First-principles data

formula; case; method; remark; length of the new W-O bond in the product [Å]
TiN(111) surface with a full O monolayer at bulk-continuation N sites, one in three O present as O-H; reaction O-H* + WCl5 → O-WCl4* + HCl, 0.93 nm² cell; r2SCAN+rVV10; other bonds change too; 1.94